At the HSE06+D3 level, a 2D sheet of trigonal Mg2Al2Se5 [P-3m1] (1L) shows a valence band maximum below the vacuum level of 5.44 eV.
At the r2SCAN+D3(BJ) level, a sheet of Sb2STe2 [P2/m] (3 layers) shows a valence band maximum below the vacuum level of 5.06 eV.
According to hybrid DFT (HSE06), a (0001)-oriented surface of hexagonal CsMo3S3 [P63/m] (4.4 Å thick layer) has a valence band maximum below the vacuum level of 4.42 eV.
According to DFT-PBEsol, a (010)-oriented surface of orthorhombic Sn2Ge3SeTe4 [Imm2] (12.0 Å thick layer) has a valence band maximum below the vacuum level of 3.91 eV.
According to DFT (LDA), a 2D sheet of monoclinic W2S3Te [P2/m] (1L) (remark: doubtful) has a valence band maximum below the vacuum level of 5.16 eV.
At the hybrid DFT (HSE06) level, the (010) surface of Hg3ZnS4 [Cm] (6.1 Å film) shows a valence band maximum below the vacuum level of 6.23 eV.
According to SCAN, a (010)-oriented surface of monoclinic CaAs2 [P21/m] (5.7 Å thick layer) has a valence band maximum below the vacuum level of 3.84 eV.
At the HSE12s level, a (001)-oriented surface of orthorhombic SiSn [Fmmm] (film thickness: 5.5 Å, termination: H) (remark: doubtful: this k-mesh is coarse for a metal) shows a valence band maximum below the vacuum level of 5.22 eV.